Calculated properties

Mo3Nb2Ta (space group Cmm2) by rev-vdW-DF2 (remark: doubtful: it includes the strain energy of another functional's geometry) → formation energy from the elements -0.08 eV/atom
HgCd3S2Te2 (space group P3m1), (11-20) slab, thickness t = 4.4 Å by PBEsol → CBM depth below vacuum 3.54 eV
AgMgBa (space group Pnma), Pb(Mg) center, sublattice concentration 1/8 by r2SCAN+SOC (remark: doubtful: it includes the strain energy of another functional's geometry) → substitution energy -0.98 eV
Y2SiS (space group I41/amd) by HSE06 → C33 177.3 GPa, C44 40.22 GPa, Hill-averaged Poisson ratio 0.214
InPd7Sb2As2 (space group C2/m), (001) slab, thickness t = 15.1 Å by r2SCAN → γ_surf 1.21 J/m^2
alpha-Ga2O3 (space group R-3c), (0001) slab, thickness t = 6.7 Å by PBEsol+D3 (remark: doubtful: it includes the strain energy of another functional's geometry) → γ_surf 1.65 J/m^2
RuW5Ta6 (space group Immm), neutral Ru(W) center (site 3 of 3), 24-atom cell, μ_i = μ_i(pure element) by LDA (remark: doubtful: it includes the strain energy of another functional's geometry) → formation energy -0.58 eV
Al2Zn4Ag3 (space group C2/m), neutral V(Ag) center (next to 2 Ag, 3 Al and 7 Zn), 36-atom cell, μ_i = μ_i(pure element) by LDA (remark: doubtful: it includes the strain energy of another functional's geometry) → formation energy 1.22 eV
In4AuRh5 (space group P4/mmm), Pd(Rh) center (next to 8 In and 6 Rh), sublattice concentration 1/20 by PBEsol → substitution energy -0.13 eV
C14 Co2Ta (space group P63/mmc), Zr(Co) center (site 1 of 2), sublattice concentration 1/24 by HSE06 → density of electronic states g(E) within roughly 0.4 eV on either side of the Fermi level 0.498 states/eV per atom, DOS spin polarization near E_F 22.20 %, total spin magnetic moment of the cell 46.79 Bohr magnetons, maximum site-projected spin moment 2.186 Bohr magnetons
SnGa6 (space group P4/nbm), (101) slab, thickness t = 7.1 Å by HSE06 → vacuum work function 4.01 eV
GaLiSi2O6 clinopyroxene (space group C2/c) by HSE06 → computed widest DOS gap near the Fermi level E_F 6.480 eV, computed energy gap between occupied and unoccupied states 6.480 eV
pyrite-type PbO2 (space group Pa-3), (110) slab, thickness t = 3.8 Å by SevenNet-0 (machine-learned potential) → γ_surf 0.54 J/m^2
Mg2Zn5O7 (space group C2/m), Cd substituting for Zn (site 1 of 3), 1 in 15 by PET-OMat-S+D3(BJ) (machine-learned potential) → substitution energy 1.04 eV
wurtzite-derived Zn2PN3, Ge(P) center, sublattice concentration 1/6 by GAM (remark: doubtful: it includes the strain energy of another functional's geometry) → substitution energy 3.08 eV
HgCdSSe (space group Cm), As(S) center (site 1 of 4), sublattice concentration 1/8 by r2SCAN+D3(BJ)-ATM (remark: doubtful) → total spin magnetic moment of the cell 0.437 Bohr magnetons, maximum site-projected spin moment 0.126 Bohr magnetons